Calculations on the reaction SiH₂(OH)(g) + e⁻ → SiH(OH)⁺(g) + H(g) + 2e⁻ with CCSD(T)//ωB97X-D3(BJ) (remark: not checked against measurements) yield a thermochemical threshold energy at 0 K of 11.11 eV. With ωB97M-V//ωB97X-D3(BJ), we obtain for the gas-phase ion-pair formation e⁻ + Ru(NMe2) → Ru⁺ + NMe2⁻ + e⁻ (remark: not checked against measurements; an atom's spin-orbit lowering may be too small) a thermochemical threshold energy at 0 K of 8.74 eV. With ωB97M-V//ωB97X-D3(BJ), we obtain for the gas-phase dissociative ionization e⁻ + SiCl2(NHtBu) → SiCl(NHtBu)⁺ + Cl + 2 e⁻ (remark: not checked against measurements) a thermochemical threshold energy at 0 K of 11.08 eV. Calculations on the gas-phase dissociative electron attachment e⁻ + IrCp(CO)(N2) → Ir(CO)(N2)⁻ + Cp with r2SCAN-D4//ωB97X-D3(BJ) (remark: not checked against measurements) yield a thermochemical threshold energy at 0 K of 1.61 eV. With B2GP-PLYP-D3(BJ)//ωB97X-D3(BJ), we obtain for H⁻ formation from gaseous SeHCl by electron-induced ion-pair dissociation, leaving SeCl⁺ (remark: not checked against measurements) a thermochemical threshold energy at 0 K of 11.67 eV. With B2GP-PLYP-D3(BJ)//ωB97X-D3(BJ), we obtain for H⁻ formation from gaseous PtH₂ by electron-induced ion-pair dissociation, leaving PtH⁺ (remark: not checked against measurements) a thermochemical threshold energy at 0 K of 11.94 eV. Calculations on the reaction PtO₂(g) + e⁻ → PtO⁺(g) + O(g) + 2e⁻ with ωB97M-V//ωB97X-D3(BJ) (remark: not checked against measurements; unsure, as CCSD(T) disagrees) yield a thermochemical threshold energy at 0 K of 13.97 eV. With r2SCAN-D4//ωB97X-D3(BJ), we obtain for the gas-phase dissociative electron attachment e⁻ + GaMe3(AsH3) → GaMe3⁻ + AsH3 (remark: not checked against measurements) a thermochemical threshold energy at 0 K of 0.29 eV. With ωB97M-V//ωB97X-D3(BJ), we obtain for the process e⁻ + SiCl₃(SH) → SiCl₃ + SH⁻ (dissociative attachment, gas phase) (remark: not checked against measurements) a thermochemical threshold energy at 0 K of 1.60 eV. Calculations on the gas-phase dissociative electron attachment e⁻ + Zr(NMe2)(OH)3 → Zr(NMe2)(OH)2⁻ + OH with B2GP-PLYP-D3(BJ)//ωB97X-D3(BJ) (remark: not checked against measurements) yield a thermochemical threshold energy at 0 K of 5.08 eV. With B2GP-PLYP-D3(BJ)//ωB97X-D3(BJ), we obtain for F atom elimination from PFBr₂ upon gas-phase electron capture to leave the PBr₂⁻ anion (remark: not checked against measurements) a thermochemical threshold energy at 0 K of 3.04 eV. With B2GP-PLYP-D3(BJ)//ωB97X-D3(BJ), we obtain for the gas-phase dissociative electron attachment e⁻ + C2HCl3 → CCl2CCl + H⁻ (parent molecule: trichloroethylene) (remark: not checked against measurements) a thermochemical threshold energy at 0 K of 4.15 eV.